Crystal	Symmetry	System	Functional	Remark	Result
AlSb	P6₃/mmc, No. 194	-	PBE+D4	-	density of electronic states g(E) within roughly 0.2 eV on either side of the Fermi level 0.363 states/eV per atom; average Fermi velocity 8.339 10⁵ m/s; energy relative to wurtzite 98.75 meV atom⁻¹
Ta3W2Pt5	P4/mmm	-	WC	doubtful	density of electronic states g(E) within roughly 0.2 eV on either side of the Fermi level 0.707 states/eV per atom
RhSi	P21/c	-	DFT (r2SCAN)	-	density of electronic states g(E) within roughly 0.2 eV on either side of the Fermi level 0.086 states/eV per atom
zinc-blende NbN	F-43m	-	DFT (LDA)	-	density of electronic states g(E) within roughly 0.2 eV on either side of the Fermi level 0.648 states/eV per atom; average Fermi velocity 3.848 10⁵ m/s; energy relative to wurtzite 44.66 meV atom⁻¹
FeGeSi	Ima2, No. 46	-	DFT (PBEsol)	-	density of electronic states g(E) within roughly 0.2 eV on either side of the Fermi level 0.419 states/eV per atom; spin polarization near EF -23.02 %; maximum site-projected spin moment 1.256 Bohr magnetons
CoNiGeSi	P2₁, No. 4	+1.5% biaxial strain in the (010) plane	DFT (r2SCAN)	-	density of electronic states g(E) within roughly 0.2 eV on either side of the Fermi level 0.427 states/eV per atom
LiPbBi	F4̄3m, No. 216	-	DFT (r2SCAN)	-	density of electronic states g(E) within roughly 0.2 eV on either side of the Fermi level 0.200 states/eV per atom; average Fermi velocity 4.652 10⁵ m/s
Ta₂Se₅	I4/mmm, No. 139	-	DFT (PBE)	-	density of electronic states g(E) within roughly 0.2 eV on either side of the Fermi level 0.512 states/eV per atom